Crystal & Symmetry & Case & Functional & Result \\
\hline
tetragonal Sr$_2$TiNbO$_6$ & P4/mmm, no. 123 & - & r2SCAN meta-GGA & a-axis length 5.616 angstrom; unit-cell parameter c 3.985 angstrom; mass density 5.445 g cm⁻³; mean nearest-neighbour distance 2.148 angstrom; shortest O–neighbor distance in the first coordination shell 1.977 angstrom; longest O bond length in the first coordination shell 1.994 angstrom \\
Ge7Si & C2/m & -0.5% biaxial strain in the (001) plane & DFT (PBEsol) & a-axis length 11.22 angstrom; lattice constant b 7.955 angstrom; unit-cell parameter c 8.024 angstrom; mass density 4.973 g cm⁻³; mean nearest-neighbour distance 2.419 angstrom; shortest Ge–neighbor distance in the first coordination shell 2.402 angstrom \\